Calculated properties

orthorhombic ThCuAsSe in Pnma / HSE06 / computed least direct gap 0.43 eV / computed band gap with spin-orbit coupling 0.34 eV
RbInGeCl6 in P21, #4 / r2SCAN / computed least direct gap 3.06 eV
tetragonal KCuMnS$_{2}$ in I$\bar{4}$m2 / HSE06 / computed least direct gap 3.04 eV
monoclinic Gd$_{5}$Ru$_{2}$O$_{12}$ in C2/m / HSE06 / computed least direct gap 2.11 eV / computed band gap with spin-orbit coupling 2.09 eV
orthorhombic Ga(HF$_{2}$)F$_{2}$ in Immm / r2SCAN+rVV10 / computed least direct gap 6.52 eV
tetragonal NaLiS in P4/nmm / HSE06 / computed least direct gap 4.28 eV
orthorhombic SnTeO$_{4}$ in Cmcm / r2SCAN+rVV10 / computed least direct gap 2.44 eV
triclinic LiCa$_{6}$Ni$_{3}$O$_{12}$ in P1 / r2SCAN / computed least direct gap 1.15 eV
tetragonal CaSiP$_{2}$ in I$\bar{4}$2d / HSE06 / computed least direct gap 2.27 eV
orthorhombic Ca$_{2}$Si in Pbcm / HSE06 / computed least direct gap 0.87 eV; vs experiment: Ca2Si (Pnma): band gap 0.9 eV (298 K, from conductivity slope or optical absorption edge, not stated which)
SrY2Te4 in Cmcm / HSE06 / computed least direct gap 1.57 eV / computed band gap with spin-orbit coupling 0.83 eV
tetragonal Li$_{2}$HgZnI$_{4}$ in I$\bar{4}$2m / HSE06 / computed least direct gap 3.03 eV / computed band gap with spin-orbit coupling 3.02 eV
IrTaO4 in I41md / r2SCAN / computed least direct gap 1.40 eV
hexagonal Cu$_{3}$TaO$_{4}$ in P$\bar{6}$2m / r2SCAN / computed least direct gap 1.21 eV
K2TlBi2F10 in P4/mbm / HSE06 / computed least direct gap 2.39 eV / computed band gap with spin-orbit coupling 2.40 eV
monoclinic Mn$_{2}$Sc$_{2}$S$_{5}$ in Cm / r2SCAN+rVV10 / computed least direct gap 0.98 eV